Computed values

With DFT (PBEsol), we obtain for the Hg2PBr (11-20) surface (space group R3m, No. 160) (slab thickness = 6.4 Å) an electron affinity of 4.0 eV. With SCAN, we obtain for the (11-20) surface of CdZn4Se5 (space group R3m) (4.0 Å film) an electron affinity of 3.4 eV.